Calculated properties

| Formula | System | Method | Hirshfeld charge on the V atom [e] | Hirshfeld charge on the O atom [e] | Least positive Hirshfeld charge on one ethyl ligand [e] | Most positive Hirshfeld charge on one ethyl ligand [e] | Hirshfeld spin population on the V atom | Hirshfeld spin population on the O atom |
|---|---|---|---|---|---|---|---|---|
| gaseous V(O)Et3⁻ | doublet, anion of: triethyloxovanadium | ωB97X-D3(BJ) | 0.36 | -0.45 | -0.31 | -0.29 | 0.98 | -0.05 |